Simulation summary

* bare monoclinic-phase HfO₂ (-111) substrate, C atom (in C3H9Si; bonded to 3 H and Si; one of 3 alike) of the adsorbed product of the step SiMe3(NMe2) → SiMe3* + NMe2*, coverage 0.76 per nm²: PBEsol ΔSCF on r2SCAN+rVV10 geometries (remark: not checked against measurements; the product may have lower forms) core-level C 1s binding-energy shift (relative to C bonded to 3 H and Si in gaseous SiMe3(NMe2)) -0.24 eV
* aqueous equilibrium [WO₃(OH)]⁻ + C₂H₆O₂ ⇌ [WO₂(C₂H₄O₂)(OH)(H₂O)]⁻, ligand, in any protonation state: ethylene glycol: ωB97M-V/SMD//B3LYP-D4 with no outer waters (remark: not checked against measurements, and ωB97M-V/SMD's mean absolute error on binding constants is 9.3 log units) log10 of the equilibrium constant at 25 °C -0.9, standard Gibbs energy of reaction at 25 °C 5.3 kJ/mol
* reaction Ru(cymene)(chd)* + O* → Ru(cyclo[C(C(CH3)2)CHCHC(CH3)CHCH])(chd)* + OH* on Ru(0001) precovered with 5.0 O per nm², 1.59 nm² cell, chd: 1,3-cyclohexadiene, cymene: p-cymene: rev-vdW-DF2 (remark: this method missed its lab check on clean surfaces' barriers; the clean surface's cell may differ in width) energy of the transition state less that on the clean surface, both relative to the gas 1.15 eV
* borophosphosilicate glass (Si₂₈B₆P₄O₇₅, B:P:Si = 3:2:14), reaction P-O + H2S → P-SH + H-O of one molecule with one P-O bond, at one 1.58 Å bond picked for a low transition state, with the attacked P bonded to 4 O, and the leaving O to 1 P and 1 Si at an angle of 131° to the bond: r2SCAN+rVV10 (remark: the glass is a bond-switching model) zero-point correction to the energy of the molecule beside the bond before it reacts (relative to the free gas and the empty glass) 0.06 eV, zero-point correction to the reaction energy (from the free gas and the empty glass) 0.14 eV
* a-In-Ga-O (cation ratio In:Ga = 2:1), In atom (bonded to 6 O at 2.07 to 2.49 Å), defect-free, quenched sample 4: HSE06 on r2SCAN geometries (remark: such values missed their lab check, which had only other elements; a learned potential made the glass) quadrupole coupling C_Q of ¹¹⁵In -235 MHz
* interstitial O in amorphous In-Ga-Zn oxide (In:Ga:Zn = 2:3:1), at a site where it rests at charge 0 as a peroxide ion, with O bonded to Ga at 1.90 Å, In at 2.16 Å, and O bonded to Ga at 1.94 Å, Zn at 2.18 Å: HSE06 hybrid DFT (remark: a learned potential made the glass; not checked against measurements, and a related check on crystals missed; a single hole may be bound too weakly; one site in one model; includes a lasting rearrangement of the glass) effective correlation energy U -0.92 eV
* Ti5Si3 [P63/mcm], Ar migration by the interstitial mechanism, in the slowest direction, within the (001) plane: PBEsol + harmonic transition-state theory on rescaled r2SCAN geometries and vibrations (remark: not checked against measurements; one saddle of the network is mostly a move of host atoms, with an assumed prefactor) log10 of the diffusivity in m²/s (100 °C) -83.9, log10 of the diffusivity in m²/s (400 °C) -48.9, log10 of the diffusivity in m²/s (800 °C) -32.7, activation energy of diffusion (Arrhenius slope at 400 °C) 5.82 eV, log10 of the diffusion prefactor D0 in m²/s (400 °C) -5.4
* a-Ta₃N₅, one H2 molecule, at one cell's lowest site, centred 2.58 Å from the nearest atom of the undisturbed glass, closest contact H to N 2.45 Å: rev-vdW-DF2 on r2SCAN+rVV10 geometries (remark: not checked against measurements; a learned potential made the glass; for the intact gas, which may also react with the glass) solution energy (from the free gas, negative if bound) 0.15 eV
* amorphous In-Zn oxide (In:Zn = 2:1), O atom (bonded to 3 In and 1 Zn at 1.99 to 2.33 Å), defect-free, quenched sample 7: HSE06 on r2SCAN geometries (remark: such values missed their lab check; a learned potential made the glass) quadrupole coupling C_Q of ¹⁷O -3.13 MHz
* cubic GaP, Pd_Ga defect, charge 0, spin 3/2, about Td symmetry, nucleus: P with 1 Pd at 2.36 Å and 3 Ga at 2.36 Å, 2.36 Å from the atom with the most spin, mean of 4 alike: HSE06 hybrid DFT (remark: the ground state is unsure; the isotropic part lacks core polarization) isotropic ³¹P hyperfine coupling a 88.4 MHz, axial ³¹P hyperfine coupling b (A∥ = a + 2b) 30.9 MHz
* otherwise adsorbate-free Ge(001)-(2×1), reaction CH2* → CH* + H* (decomposition of an adsorbed fragment; the group's H moves to a surface Ge atom that is two bonds from its site) bridging the two atoms of one dimer (Ge and Ge), 2.56 nm² cell: transition-state theory on RPBE//r2SCAN+rVV10 (remark: r2SCAN+rVV10 missed its lab check on barriers; other bonds change too; the surface rearranged as it relaxed) log10 of the rate constant of crossing the barrier in s⁻¹ (from the start of the path, 300 °C) -7.4, log10 of the rate constant of crossing the barrier in s⁻¹ (from the start of the path, 400 °C) -4.3, log10 of the rate constant of crossing the barrier in s⁻¹ (from the start of the path, 500 °C) -2.0
* α-AlF₃(01-12) at the hexacoordinated surface site, ligand transfer F* + SOCl2 → Cl* + SOFCl, which hands Cl to a top Al atom (originally bonded to 6 F), 1.92 nm² cell: RPBE//r2SCAN+rVV10 (remark: not checked against measurements) adsorption energy before reaction (negative if bound) -0.41 eV, reaction energy (from the separated reactants to the separated products) 0.43 eV, reaction energy (from the separated reactants to the adsorbed products, before desorption) 0.35 eV, desorption energy of the gaseous product 0.08 eV
* α-cristobalite SiO₂(101) surface with 4.9 single silanol groups per nm², band of the Si-O stretch of OH bonded to Si (mixed with the motion of the slab's own bonds; the lower in wavenumber of 2 such; 2 modes per cell) at the reacting site after the step O-SiMe3* + SiCl4 → O-SiCl3* + SiMe3Cl (earlier: SiMe3(NMe2) binds at O-H and loses NMe2 as HNMe2), 1.6 nm² cell: rev-vdW-DF2 (remark: the product may have lower forms) mean length of the stretching bonds 1.643 Å
* 4H-SiC(11-20) with 7.5 HF nm⁻² adsorbed on the initially clean surface, reaction HF(g) → HF(surface, split or whole), 1.07 nm² cell: rev-vdW-DF2//r2SCAN+rVV10 (remark: r2SCAN+rVV10 missed its lab check on metals) mean reaction energy (from zero up to this coverage) -3.80 eV, mean reaction energy (from 3.7 per nm² up to this coverage) -3.77 eV
* transition state 2 for aqueous-phase rupture of the Ga–As bond by H₂O in a Ga(OH)₂(H₂O)-AsH₂ cluster representing GaAs, 1 further explicit water, in pure water, hydrolysis; at this point: Ga-O forms and Ga-As breaks: B3LYP-D4/C-PCM Ga-O distance (forming bond) 2.751 Å, angle between the forming bond and the bond to the leaving group 176 degrees
* C on Si's site with added F near the interface of nitrided SiO2 on the polar faces of 4H-SiC, 0.7 Å into the 4H-SiC from interface 1, the Si face, (0001), of 4H-SiC against nitrided SiO2: HISS (remark: one site in one model; not checked against measurements) passivation reaction energy (negative if exothermic) exchanging atoms with F2 molecules (Fermi level at mid-gap of 4H-SiC) -4.45 eV, passivation reaction energy (negative if exothermic) from HF, releasing 1/2 H2 (Fermi level at mid-gap of 4H-SiC) -1.41 eV
* product complex (PC) for SiH₃N(CH₃)₂ + CH₃C(O)OH → SiH₃OC(CH₃)(O) + HN(CH₃)₂ (protolysis, gas phase), singlet: PBE0-D3(BJ)//ωB97X-D3(BJ) (remark: not checked against measurements) enthalpy at 298 K relative to the separated reactants -70.0 kJ/mol
* ferroelectric o-phase (Pca21) HfO₂ (001) layer between two grounded W (110) contacts, 8 cation planes thick, bcc W strained to fit the film, abrupt single-domain model, polarization counted from cubic fluorite, with 1/2 H added for each outermost cation at its top interface, polarized toward the top interface: TASK on r2SCAN+rVV10 geometries (remark: the same calculation in HSE06 missed its lab check) electron barrier (interface that the polarization points away from) 2.33 eV, electron barrier (interface that the polarization points toward) 2.69 eV, hole barrier (interface that the polarization points away from) 3.52 eV, hole barrier (interface that the polarization points toward) 3.17 eV
* In-Ga-Zn oxide (amorphous, 2:1:2 metal atomic ratio), O atom (neighbours Zn at 1.95 Å (which has 5 O), Ga at 1.95 Å (5 O), In at 2.06 Å (6 O); 2.4 Å from the defect) at interstitial H (charge -1; as H on metal; nearest metals Ga at 1.7 Å, In at 1.8 Å, Zn at 3.0 Å, In at 3.0 Å and Zn at 3.1 Å): r2SCAN ΔSCF (remark: not checked against measurements; a learned potential made the glass; usually not the lowest form at this charge; includes a lasting rearrangement of the glass; without the cell's charged background, about 0.2 eV higher per unit of positive charge) core-level O 1s binding-energy shift (relative to its element's mean in the defect-free film) -0.63 eV
* ordered Ga₀.₁₂₅Al₀.₈₇₅N [Cm], Pt_Ga defect, an ordered alloy: HSE06 hybrid DFT distance from the Pt atom to its nearest neighbour, N (charge -1) 2.08 Å, displacement of the Pt atom from the lattice site (charge -1) 0.20 Å, distance from the Pt atom to its nearest neighbour, N (charge -2) 2.05 Å, displacement of the Pt atom from the lattice site (charge -2) 0.44 Å, distance from the Pt atom to its nearest neighbour, N (charge -3) 2.09 Å, displacement of the Pt atom from the lattice site (charge -3) 0.56 Å
* a-Ga-Zn-O (cation ratio Ga:Zn = 2:1), Ga atom (neighbours O at 1.82, 1.86, 1.90 and 1.94 Å; nearest metal Ga at 3.13 Å; 3.87 Å from the defect) at an O vacancy holding one H (charge 0; as H on metal; the missing O was bonded to 2 Ga and 2 Zn; nearest metals Ga at 1.8 Å, Ga at 2.0 Å, Zn at 2.1 Å, Zn at 2.7 Å and Zn at 2.8 Å): LAK on r2SCAN geometries (remark: a learned potential made the glass; this form is never the stable one in HSE06) net s spin on the atom (in its PAW sphere) 0.010 electrons, net p spin on the atom (in its PAW sphere) 0.006 electrons, net d spin on the atom (in its PAW sphere) 0.000 electrons
* Nb segregant at the O-terminated Rh(111)/SiO₂(0001) coincidence interface (SiO₂ as α-quartz), one solute atom per 0.81 nm², matched at 13:4 surface cells, rotated by 13.9°, SiO2 strained by -1.5% and -1.5%: r2SCAN meta-GGA (remark: not checked against measurements; an idealized interface, with no sites tried inside the SiO2; may depend strongly on the coverage; the host has moments that may be an artifact; the fracture surfaces are metastable; the bare oxygen-rich face may have a lower form) free-surface segregation energy from a substitutional site in bulk Rh (negative if bound) (solute on the Rh fracture surface) -0.12 eV
* wurtzite GaN [P6₃mc], (Si_Ga + Be_Ga) complex, in its lowest form at each charge: r2SCAN meta-GGA (remark: not checked against measurements) relaxation volume (charge 0) -12.3 Å³, slope of the formation energy with tensile biaxial strain in the (001) plane (charge 0) 246 meV/%, slope of the formation energy with tensile strain under uniaxial stress along [100] (charge 0, minimum over orientations) 80 meV/%, slope of the formation energy with tensile strain under uniaxial stress along [100] (charge 0, maximum over orientations) 85 meV/%
* InGaZnO4 [P2/m], Al on Zn's site next to a vacancy of Ga, with its cations ordered, net spin 1 μB at charge -1 and 0 μB at charge -2: r2SCAN meta-GGA (remark: one charge is never the lowest (negative U); the same atoms are lower as another defect; such barriers missed their lab check, and real ones can be far lower) classical capture barrier from the configuration-coordinate curves (electron capture at charge -1) 0.22 eV, Marcus capture barrier (electron capture at charge -1) 0.27 eV, Marcus capture barrier (hole capture at charge -2) 0.03 eV